First-principles data

Within hybrid DFT (HSE06), HfMo6P4 (P-6m2) (at 1.5 GPa) is found to have a N(E) within ~0.4 eV of EF of 0.471 states/eV per atom.
Within DFT (r2SCAN), W4Nb2TaNi (C2/m) (-3% (001) biaxial strain) is found to have a maximum first-shell bond length around tantalum of 2.815 angstrom and a (001) out-of-plane strain of 3.083 %.